strontium telluride (P63/mmc, #194) (+2.4% [11-20] uniaxial strain) was studied in DFT-PBEsol, where its volume equals 36.9 Å³ per atom.